Calculated properties

reaction Ta(cyclo[CCHCHCHCH])(CO)4* → Ta(CO)4* + cyclo[CCHCHCHCH]* on N-terminated ε-TaN(10-11) by harmonic transition-state theory on r2SCAN+rVV10//rev-vdW-DF2 (remark: the same calculation in rev-vdW-DF2 missed its lab check on barriers) → log10 of the backward rate constant in s⁻¹ (300 °C, per site at unit coverages) -4.1
Ir(cycloocta-1,5-diene)(C5H5)_ads + O_ads → Ir(cyclo[CCH2CH2CHCHCH2CH2CH])(C5H5)_ads + OH_ads on the (111) facet of iridium, cod: 1,5-cyclooctadiene by harmonic transition-state theory on optB88-vdW//rev-vdW-DF2 (remark: the same calculation in rev-vdW-DF2 missed its lab check on barriers; an adsorbate's ring lies on the surface, and has nearly left its metal; a lower path, on which other bonds change too, may exist) → log10 of the backward rate constant in s⁻¹ (300 °C, per site at unit coverages) -10.7
the reaction SiH3CH3* → SiH2CH3* + H* on Si-terminated CoSi2(111) precovered with 6.3 CH2CHCH2 per nm², 1.12 nm² cell by harmonic transition-state theory on optB88-vdW//rev-vdW-DF2 (remark: the same calculation in rev-vdW-DF2 missed its lab check on clean surfaces' barriers; the surface itself rearranges; the layer rearranges into a higher form than its reference, and a lower one may exist; the search may have missed a lower arrangement of the layer; no saddle was found on the path) → log10 of the backward rate constant in s⁻¹ (300 °C, per site at unit coverages) 0.7
Rh(cycloocta-1,5-diene)(C5H5)_ads + O_ads → Rh(cyclo[CCH2CH2CHCHCH2CH2CH])(C5H5)_ads + OH_ads on the (100) facet of rhodium, cod: 1,5-cyclooctadiene by harmonic transition-state theory on r2SCAN+rVV10//rev-vdW-DF2 (remark: the same calculation in rev-vdW-DF2 missed its lab check on barriers; an adsorbate's ring lies on the surface, and has nearly left its metal) → log10 of the backward rate constant in s⁻¹ (300 °C, per site at unit coverages) -20.9
the reaction SiH3Cl* → SiH3* + Cl* on Si-terminated tetragonal WSi2(112) precovered with 14.5 Si per nm², 1.24 nm² cell by harmonic transition-state theory on rev-vdW-DF2 (remark: this method missed its lab check on clean surfaces' barriers; the surface itself rearranges; the search may have missed a lower arrangement of the layer) → log10 of the backward rate constant in s⁻¹ (300 °C, per site at unit coverages) -4.1
the reaction HCOOH* → CHOH* + O* on Ru(0001) precovered with 1.9 (MeCp) per nm², 1.59 nm² cell by harmonic transition-state theory on r2SCAN+rVV10//rev-vdW-DF2 (remark: the same calculation in rev-vdW-DF2 missed its lab check on clean surfaces' barriers; an adsorbed state may be short-lived) → log10 of the backward rate constant in s⁻¹ (300 °C, per site at unit coverages) 0.8
reaction AlH(Cp)* → AlH* + (Cp)* on Al-terminated NiAl(100) by harmonic transition-state theory on r2SCAN+rVV10//rev-vdW-DF2 (remark: the same calculation in rev-vdW-DF2 missed its lab check on barriers; the barrier may be far too high, as the path may not begin at the reactant's lowest pose; no saddle, as the path falls straight to the products) → log10 of the backward rate constant in s⁻¹ (300 °C, per site at unit coverages) 2.2
SiHI2–H bond-breaking step SiH2I2* → SiHI2* + H* on Si-terminated t-MoSi2(112) with 4.0 PF3 nm⁻² preadsorbed, surface cell area 1.24 nm² by harmonic transition-state theory on optB88-vdW//rev-vdW-DF2 (remark: the same calculation in rev-vdW-DF2 missed its lab check on clean surfaces' barriers; the surface itself rearranges; the layer rearranges into a lower form than its reference; an adsorbed state may be short-lived; the layer has a lower arrangement that the search missed; the search may have missed a lower arrangement of the layer; only an estimate, as no saddle converged; may be too fast, as any rise to the separated fragments isn't counted) → log10 of the backward rate constant in s⁻¹ (300 °C, per site at unit coverages) -7.6
elementary step SiH2I2(ads) → SiH2I(ads) + I(ads) on PF3-precovered (2.9 nm⁻²) δ-Ni2Si(100) with Ni termination, indexed in the b < a < c setting, surface cell area 1.05 nm² by harmonic transition-state theory on optB88-vdW//rev-vdW-DF2 (remark: the same calculation in rev-vdW-DF2 missed its lab check on clean surfaces' barriers; the layer rearranges into a higher form than its reference, and a lower one may exist) → log10 of the backward rate constant in s⁻¹ (300 °C, per site at unit coverages) 3.2, log10 of the reaction probability per collision from the gas (300 °C, if the layer doesn't block it) 0.0
the reaction N2O* → NO* + N* on Mo(110) precovered with 1.7 C6H6 per nm², 1.75 nm² cell by harmonic transition-state theory on r2SCAN+rVV10//rev-vdW-DF2 (remark: the same calculation in rev-vdW-DF2 missed its lab check on clean surfaces' barriers; the barrier may be too high, as the path starts above the reactants' lowest state; the layer rearranges into a higher form than its reference, and a lower one may exist; a lower path, on which other bonds change too, may exist) → log10 of the backward rate constant in s⁻¹ (300 °C, per site at unit coverages) -15.1, log10 of the reaction probability per collision from the gas (300 °C, if the layer doesn't block it) 0.0
the reaction Sc(cyclo[CCHCHCHCH])(Me-amd)(Cp)* → Sc(Me-amd)(Cp)* + cyclo[CCHCHCHCH]* on Sc/Si-terminated ScSi(010) (axes c < a < b), Me-amd: N,N'-dimethylacetamidinate by harmonic transition-state theory on optB88-vdW//rev-vdW-DF2 (remark: the same calculation in rev-vdW-DF2 missed its lab check on barriers; the saddle is mainly another motion than the bond's breaking) → log10 of the backward rate constant in s⁻¹ (300 °C, per site at unit coverages) 9.8
reaction MoCp2* + H* → Mo(Cp)* + CpH* on Mo/N-terminated β-Mo2N(001) by harmonic transition-state theory on optB88-vdW//rev-vdW-DF2 (remark: the same calculation in rev-vdW-DF2 missed its lab check on barriers; a lower path, on which other bonds change too, may exist; only an estimate, as no saddle converged) → log10 of the backward rate constant in s⁻¹ (300 °C, per site at unit coverages) -6.5
the reaction SiI3* → SiI2* + I* on Ni/Si-terminated NiSi(010) (axes b < a < c) by harmonic transition-state theory on RPBE//rev-vdW-DF2 → log10 of the backward rate constant in s⁻¹ (300 °C, per site at unit coverages) 3.0
reaction Ti(cyclo[CCHCHCHCH])* → Ti* + cyclo[CCHCHCHCH]* on Al-terminated γ-TiAl(110) precovered with 15.3 Al per nm², surface cell area 1.37 nm² by harmonic transition-state theory on RPBE//rev-vdW-DF2 (remark: the barrier may be far too high, as the path may not begin at the reactant's lowest pose; only an estimate, as no saddle converged) → log10 of the backward rate constant in s⁻¹ (300 °C, per site at unit coverages) 11.3
I loss from adsorbed SiH2I2 to give SiH2I* and I* on the Co/Si termination of CoSi(100) after preadsorption of 3.4 CO/nm², surface cell area 1.17 nm² by harmonic transition-state theory on rev-vdW-DF2 (remark: this method missed its lab check on clean surfaces' barriers) → log10 of the backward rate constant in s⁻¹ (300 °C, per site at unit coverages) 1.9, log10 of the reaction probability per collision from the gas (300 °C, if the layer doesn't block it) 0.0
cleavage of iodine from surface-bound SiCl2I2, with SiCl2I and I both staying adsorbed, on Mo5Si3(110) terminated by silicon by harmonic transition-state theory on RPBE//rev-vdW-DF2 (remark: DFT didn't follow the whole path) → log10 of the backward rate constant in s⁻¹ (300 °C, per site at unit coverages) 1.9, log10 of the reaction probability per collision from the gas (300 °C) -10.0
surface reaction Pt(CH3)2(CO)2_ads → Pt(CH3)(CO)2_ads + CH3_ads over Pt(111) by harmonic transition-state theory on optB88-vdW//rev-vdW-DF2 (remark: the same calculation in rev-vdW-DF2 missed its lab check on barriers; a ligand is bound by another atom than usual) → log10 of the backward rate constant in s⁻¹ (300 °C, per site at unit coverages) 3.7
surface reaction SiCl2(a) → SiCl(a) + Cl(a) on the Si termination of Mo3Si(110) in the presence of 14.8 preadsorbed Si atoms per nm², surface cell area 1.35 nm² by harmonic transition-state theory on optB88-vdW//rev-vdW-DF2 (remark: the same calculation in rev-vdW-DF2 missed its lab check on clean surfaces' barriers; the surface itself rearranges; the layer rearranges into a higher form than its reference, and a lower one may exist; the layer has a lower arrangement that the search missed) → log10 of the backward rate constant in s⁻¹ (300 °C, per site at unit coverages) 6.1
reaction Ti(Cp)* → Ti* + (Cp)* on Si/Ti-terminated Ti5Si3(0001) by harmonic transition-state theory on RPBE//rev-vdW-DF2 (remark: the program warned about an electronic state) → log10 of the backward rate constant in s⁻¹ (300 °C, per site at unit coverages) 7.0
reaction Sc(CH3)Cp2* → ScCp2* + CH3* on Al/Sc-terminated Al3Sc(111) by harmonic transition-state theory on r2SCAN+rVV10//rev-vdW-DF2 (remark: the same calculation in rev-vdW-DF2 missed its lab check on barriers) → log10 of the backward rate constant in s⁻¹ (300 °C, per site at unit coverages) 8.5
elementary step Si3H8* → SiH3SiHSiH3* + H* on the Cl-precovered (8.9 per nm²) Si-terminated IrSi(011) surface, axes b < a < c, surface cell area 1.57 nm² by harmonic transition-state theory on optB88-vdW//rev-vdW-DF2 (remark: the same calculation in rev-vdW-DF2 missed its lab check on clean surfaces' barriers; the layer rearranges into a higher form than its reference, and a lower one may exist) → log10 of the backward rate constant in s⁻¹ (300 °C, per site at unit coverages) 3.2
the reaction CCCC(CF2)O* → CCCC(CF)O* + F* on Al/Cu-terminated η2-CuAl(001) (axes b < c < a) by harmonic transition-state theory on rev-vdW-DF2 (remark: this method missed its lab check on barriers; the surface itself rearranges; the saddle has no imaginary mode on a rigid slab; the saddle is mainly another motion than the bond's breaking) → log10 of the backward rate constant in s⁻¹ (300 °C, per site at unit coverages) -4.1
dissociation RhCl(CO)* → RhCl* + CO* on the Si-terminated RhSi(011) surface (MnP structure, axis setting b < a < c) precovered with 15.2 Si atoms per nm², surface cell area 1.58 nm² by harmonic transition-state theory on rev-vdW-DF2 (remark: this method missed its lab check on clean surfaces' barriers; the surface itself rearranges; the barrier may be too high, as the path starts above the reactants' lowest state) → log10 of the backward rate constant in s⁻¹ (300 °C, per site at unit coverages) 8.3
elementary step SiH2I2* → SiH2I* + I* on TaSi2(10-12) (Si termination) with CH3 pre-adsorbed at 7.9 per nm², surface cell area 1.53 nm² by harmonic transition-state theory on RPBE//rev-vdW-DF2 (remark: the surface itself rearranges; an adsorbed state may be short-lived; the layer rearranges into a higher form than its reference, and a lower one may exist; the layer has a lower arrangement that the search missed; a lower path, on which other bonds change too, may exist; the barrier may be too low, as DFT didn't follow the whole path) → log10 of the backward rate constant in s⁻¹ (300 °C, per site at unit coverages) -3.4
reaction Al(CH3CH(CH2)CH3)(hfac)* → Al(CH3CH(CH2)CH3)* + hfac* on Al/Cu-terminated θ-CuAl2(101), hfac: hexafluoroacetylacetonate by harmonic transition-state theory on optB88-vdW//rev-vdW-DF2 (remark: the same calculation in rev-vdW-DF2 missed its lab check on barriers; the surface itself rearranges; the saddle has no imaginary mode on a rigid slab) → log10 of the backward rate constant in s⁻¹ (300 °C, per site at unit coverages) 10.2
the reaction HCl* → Cl* + H* on Ru/Si-terminated CsCl-type RuSi(110) precovered with 6.2 P per nm², 0.97 nm² cell by harmonic transition-state theory on RPBE//rev-vdW-DF2 (remark: the surface itself rearranges) → log10 of the backward rate constant in s⁻¹ (300 °C, per site at unit coverages) 7.2